Crystal & Space group & System & Functional & Remark & Result \\
\hline
amorphous In-Ga-Zn oxide (In:Ga:Zn = 1:4:1) & - & Ga atom (bonded to 5 O; 2.72 Å from the defect) at interstitial H (charge -1; as a hydroxyl; nearest metals Ga at 2.2 Å, Ga at 2.7 Å, Ga at 2.7 Å, Ga at 2.8 Å and In at 3.0 Å) & LAK on r2SCAN geometries & such values missed their lab check; a learned potential made the glass; metals trap two of the electrons, and in HSE06 such forms are almost never as stable as charge +1; includes a lasting rearrangement of the glass & ⁷¹Ga quadrupolar coupling constant C_Q -23.3 MHz \\
TaAl3 & I4/mmm & D022 structure, in uniaxial strain normal to (100), lateral lattice held & DFT (PBEsol) & past the first instability in r2SCAN & true stress at 18% elongation 27.8 GPa; true stress at 21% elongation 28.8 GPa; true stress at 24% elongation 29.2 GPa; true stress at 27% elongation 29.3 GPa; true stress at 30% elongation 28.9 GPa; true stress at 33% elongation 27.8 GPa \\
c-boron nitride & - & point defect B$_\text{N}$, total magnetization (μB): 2 for q = 0, 1 for q = -1 & DD-r2SCAN & the spin is unsure; such values missed their lab check & emission linewidth at 0 K for electron capture by the 0 charge state 0.75 eV; emission linewidth at 0 K for hole capture by the -1 charge state 0.71 eV \\
amorphous indium gallium zinc oxide with an atomic ratio of In:Ga:Zn = 2:3:1 & - & Ga atom (bonded to 5 O; to 4 O without the defect; 2.47 Å from the defect) at interstitial H (charge +1; as a hydroxyl; nearest metals Ga at 2.4 Å, Ga at 2.5 Å, Ga at 2.9 Å, Ga at 2.9 Å and In at 3.4 Å) & HSE06 on r2SCAN geometries & such values missed their lab check; a learned potential made the glass & ⁷¹Ga quadrupolar coupling constant C_Q 10.8 MHz \\
a-InGaZnO$_4$ terminated by OH at an areal density of 6.9 nm⁻² & - & band of the bend of OH bonded to Ga (one mode per cell) at the reacting site before the step O-Si(SiCl3)Cl2* + H2O → O-Si(SiCl3)Cl(OH)* + HCl (earlier: Si2Cl6 binds at O-H and loses Cl as HCl; SiCl3 = trichlorosilyl), slab model with a cell area of 1.2 nm² & rev-vdW-DF2 & not checked against measurements; one small patch, and a learned potential made the glass & I$_{IR}$ per cell (E ⊥ surface) 8.6 km/mol \\
tantalum nitride & P$\bar{6}$m2 & Ge dissolved, rich limits from the elemental reference phases or the onset of spontaneous vacancy formation, neglecting secondary compound phases & optB86b-vdW on r2SCAN geometries & not checked against measurements & equilibrium activation energy for diffusion by the interstitial mechanism, relative to its most stable site (Ta-rich limit) 9.00 eV; equilibrium activation energy for diffusion by the interstitial mechanism, relative to its most stable site (N-rich limit) 11.52 eV \\
thermal ALD of ZrSi2 on Si-terminated ZrSi2(021) (axes c < a < b) from Zr(N(CH3)2)3Cp, then SiH4, then H2 & - & doses: 10 Pa for 2 s then 100 Pa for 10 s then 100 Pa for 10 s, with 5 s purges & a mean-field microkinetic model on optB88-vdW//rev-vdW-DF2 (worse than guessing on published processes) & this model missed its lab check; the model has no sink for the precursor's carbon, so any that stays limits growth; no growth of ZrSi2, with solid Si3N4 favoured; that may be false, as this functional puts deposition too far uphill & net Si GPC at 300 °C 0.00 atoms/nm²; net Zr GPC at 300 °C 0.00 atoms/nm² \\
Si$_3$N$_4$/GaN(1$\bar{1}$00) interface with a nearby nitrogen vacancy & - & 3.4 Å into the GaN from interface 2, at a site bonded to 4 Ga, Fermi level at the VBM of GaN, against N2 molecules & HISS & one site in one model; not checked against measurements & formation energy, charge state +1 1.15 eV; formation energy, charge state 0 4.49 eV; formation energy, charge state -1 7.94 eV \\
amorphous indium gallium zinc oxide with an atomic ratio of In:Ga:Zn = 1:3:6 & - & Zn atom (bonded to 4 O; 3.91 Å from the defect) at an O vacancy holding two H (charge 0; as two H on metals; the missing O was bonded to 2 Ga and 1 Zn; nearest metals Ga at 1.8 Å, Ga at 1.9 Å, Zn at 2.5 Å, Ga at 2.6 Å and Zn at 3.2 Å) & DFT (r2SCAN) & such values missed their lab check; a learned potential made the glass & ⁶⁷Zn quadrupole coupling constant (C_Q) -23.1 MHz; electric field gradient asymmetry parameter 0.48 \\
Ge adatom on Mo(211) & - & - & transition-state theory on r2SCAN+rVV10 & this method missed its lab check on barriers; the slab's magnetism may be an artefact; the prefactor is assumed, and may be tenfold off & k$_{ex}$ per path, adatom ↔ surface atom (T = 25 °C) 1.5e-18 s⁻¹; k$_{ex}$ per path, adatom ↔ surface atom (T = 100 °C) 1.8e-12 s⁻¹; k$_{ex}$ per path, adatom ↔ surface atom (T = 250 °C) 1.5e-05 s⁻¹; k$_{ex}$ per path, adatom ↔ surface atom (T = 400 °C) 0.10 s⁻¹ \\
adsorbed zinc cluster of 4 atoms on clean GaAs(110) & - & lowest total energy among the structures sampled, no cluster-surface reaction & DFT (PBEsol) & the same calculation in r2SCAN+rVV10 missed its lab check; may include a change of the surface itself; the flat form isn't level & binding energy of one atom to the rest of the adsorbed cluster, relative to an isolated adatom (positive if bound) -0.15 eV \\
fluorinated monoclinic HfO$_2$($\bar{1}$11) surface (18.3 F/nm²) & - & surface Hf atom (bonded to 4 F and 4 O; 2.2 Å below the adsorbate-free surface's top heavy atom; one of 2 alike) beside reacted SF4 (split into F3S (with no bond to the surface) and F (on Hf)), surface coverage 0.76 nm⁻² & HSE06 ΔSCF on r2SCAN+rVV10 geometries & its lab check passed, but had no case like this; the surface is metastable, as it has a lower form; other products may be lower; less sure for a transition metal in a compound & Hf 4f7/2 CLS relative to the substrate component 1.00 eV \\